monoclinic In3B2P2As3 (space group Cm, #8), Si on the As site (next to 1 B), 1-in-9 replacement
functional: HISS
N(E) within ~0.4 eV of E_F: 0.054 states/eV per atom

tetragonal NiIrSr2O6 (space group I4/m, #87), (1 0 0) surface, film thickness 10.9 Å
functional: vdW-DF2
remark: doubtful: it includes the strain energy of another functional's geometry
surface energy: 1.00 J m⁻²

trigonal Ga3In2NiY3 (space group P31m, #157)
functional: DFT-HSE06
N(E) within ~0.4 eV of E_F: 0.291 states/eV per atom

rhombohedral Ta2HfV2C5 (space group R3m, #160), neutral vacancy on the C sublattice (next to 6 Ta), 40 atoms per supercell
functional: r2SCAN+SOC
N(E) within ~0.4 eV of E_F: 0.369 states/eV per atom

hexagonal In2Pd4YCa (space group P-6m2, #187), Ba on the Ca site, 1-in-4 replacement
functional: PET-MAD-S 1.6 (machine-learned potential)
substitution energy: 0.64 eV

Sc3P2 (space group Pnma), (010) surface, 7.5 Å film
functional: DFT-r2SCAN
N(E) within ~0.2 eV of E_F: 0.749 states/eV per atom

tetragonal Pt7ZrSi2 (space group I4/mmm, #139)
functional: MACE-MPA-0 (machine-learned potential)
mean atomic volume: 16.0 Å³ per atom

orthorhombic Al3Cu7Ag2 (space group Imm2, #44)
functional: DFT-HSE06
remark: doubtful: it includes the strain energy of another functional's geometry
enthalpy of formation: -0.12 eV/atom

rhombohedral Ga4Pd3Pt (space group R3, #146), Au on the Pd site, 1-in-12 replacement
functional: GAM
N(E) within ~0.4 eV of E_F: 0.208 states/eV per atom

tetragonal Ag3LiCl4 (space group I-42m, #121), (1 0 0) surface, film thickness 14.5 Å
functional: r2SCAN+D4+SOC
remark: doubtful: it includes the strain energy of another functional's geometry
surface energy: 0.39 J m⁻²

rhombohedral SnSrNa2I6 (space group R3, #146)
functional: GW (G₀W₀@PBEsol)
calculated maximum gap around the Fermi energy: 4.261 eV
calculated energy gap between occupied and unoccupied states: 4.261 eV

triclinic Ag3Au7 (space group P-1, #2), neutral Ag on the Au site (site 1 of 4), 30-atom cell, Ag-rich growth conditions
functional: DFT-PBEsol
formation energy E_f: -0.12 eV

monoclinic TaAs2 (space group C2/m, #12), (0 1 0) surface, film thickness 10.1 Å
functional: DFT-HSE06
remark: doubtful
electron work function: 4.63 eV

InPd8, thin (110)-oriented layer, ~12 Å thick ({100} of the parent cubic lattice), outermost Pd replaced by Pt
functional: DFT-HSE06
remark: doubtful
N(E) within ~0.2 eV of E_F: 0.823 states/eV per atom

orthorhombic TlAuSb (space group Pna2_1, #33), Ag on the Tl site (site 2 of 2), 1-in-8 replacement
functional: vdW-DF2
substitution energy: 0.53 eV

triclinic Cu3Na3P2Se4S4 (space group P1, #1)
functional: DFT-PBEsol
mean atomic volume: 21.6 Å³ per atom

tetragonal ScAsS (space group P4/nmm, #129)
functional: DFT-PBEsol
lowest zone-center optical phonon frequency (negative if imaginary): -125.3 cm⁻¹

tetragonal TiHfSi (space group P4/nmm, #129)
functional: AM05
remark: doubtful: it includes the strain energy of another functional's geometry
enthalpy of formation: -0.81 eV/atom

tetragonal InAgZr2 (space group P4/mmm, #123), (1 1 0) surface, film thickness 4.4 Å
functional: DFT-HSE06
remark: doubtful: it includes the strain energy of another functional's geometry
surface energy: 1.43 J m⁻²

tetragonal SnZn3Au4Ca2 (space group P-4m2, #115)
functional: DFT-r2SCAN
N(E) within ~0.4 eV of E_F: 0.364 states/eV per atom

rhombohedral BiCaBaBr (space group R-3m, #166), neutral vacancy on the Bi sublattice, 32 atoms per supercell
functional: SCAN+rVV10
cell spin magnetic moment: 1 μB
largest local spin magnetic moment μ_spin: 0.025 μB

hexagonal AlNiGd (space group P-62m, #189)
functional: DFT-r2SCAN
lowest zone-center optical phonon frequency (negative if imaginary): 93.57 cm⁻¹

hexagonal Al3Zn2AuY3 (space group P-62m, #189)
functional: DFT-PBEsol
enthalpy of formation: -0.62 eV/atom

Ag3AuSb4Te4 (space group Cm)
functional: PET-OMat-S (machine-learned potential)
Hill-averaged shear modulus G_H: 14.01 GPa
Hill-averaged Young's modulus: 36.11 GPa
highest zone-center phonon frequency of the computed cell: 167.6 cm⁻¹
formation energy referenced to the C2/m phases of AgSbTe and AuSbTe: 2.366 meV per atom
polycrystalline Poisson's ratio ν (Hill average): 0.289
polycrystalline P-wave velocity: 2.567 km/s